First-principles data

Na3GaB4O9 (#11), (1 0 0) surface plane, Na-terminated, with 2 O beneath, from the bulk band edges
functional: r²SCAN
E_vac − E_VBM: 5.67 eV

K3AsS4 (#62), (0 1 1) surface plane, terminated by half a layer of S, with S beneath, from the bulk band edges
functional: HSE06
E_vac − E_VBM: 6.22 eV

Sr3CaCu4O8 (strontium calcium copper oxide) (#47), (1 1 1) surface plane, SrO-terminated, with CuO, SrO, CuO and CaO beneath, from the bulk band edges
functional: r²SCAN
E_vac − E_VBM: 4.01 eV

Ge2TeSe (#166), (10-14) surface plane, Ge2TeSe-terminated, with Ge2TeSe beneath, from the bulk band edges
functional: HSE06
E_vac − E_VBM: 4.21 eV